Calculated properties

Task: estimate the DFT-PBEsol result for CdGa2GeN4 (space group I-4) (+1.5% biaxial strain parallel to (001)).
Answer: hole effective mass m_h* harmonically averaged over directions 0.287 m0, strain-induced change in total energy 3.602 meV per atom and half-trace of the in-plane stress tensor (compression negative) 3.187 GPa

Task: estimate the DFT (LDA) result for In2ScAl2N5 (space group R3m).
Answer: hole effective mass m_h* harmonically averaged over directions 0.676 m0

Task: estimate the DFT (LDA) result for In2TaNbO8 (space group I-4m2) (remark: doubtful).
Answer: hole effective mass m_h* harmonically averaged over directions 0.894 m0

Q: What does DFT-PBE give for Li2VNbO6 (space group R3) (on the lattice of Li2TaNbO6)?
A: The hole effective mass m_h* harmonically averaged over directions is 2.401 m0.

Q: What does LAK give for KYS2 (space group R-3m)?
A: The hole effective mass m_h* harmonically averaged over directions is 0.640 m0.

Task: estimate the DFT (LDA) result for LuInTa2O8 (space group P2) (+3% biaxial strain in the (001) plane) (remark: doubtful).
Answer: hole effective mass m_h* harmonically averaged over directions 1.575 m0

Task: estimate the rVV10 result for SrSnBr4 (space group P4/nmm) (at a pressure of 3 GPa).
Answer: hole effective mass m_h* harmonically averaged over directions 0.891 m0

Q: What does DFT (LDA) give for BeMg3Hg3S7 (space group R3m)?
A: The hole effective mass m_h* harmonically averaged over directions is 0.310 m0.

Q: What does DFT (LDA) give for TlInClBr (space group P4mm) (+1% uniaxial strain along [001])?
A: The hole effective mass m_h* harmonically averaged over directions is 0.233 m0, the strain-induced change in total energy is 0.252 meV per atom and the σ (uniaxial, tension positive) is 0.304 GPa.

Q: What does rev-vdW-DF2 give for GaSc3O6 (space group R3) (+2% biaxial (0001) strain at constant perpendicular cell length)?
A: The hole effective mass m_h* harmonically averaged over directions is 1.227 m0.

Task: estimate the DFT-r2SCAN result for ZrSnGeSi3N8 (space group R3m) (-1.2% uniaxial strain along [0001]).
Answer: hole effective mass m_h* harmonically averaged over directions 0.577 m0, strain-induced change in total energy 1.877 meV per atom and σ (uniaxial, tension positive) -4.644 GPa

Task: estimate the optB86b-vdW result for InBNP (space group P-6m2) (remark: doubtful).
Answer: hole effective mass m_h* harmonically averaged over directions 0.253 m0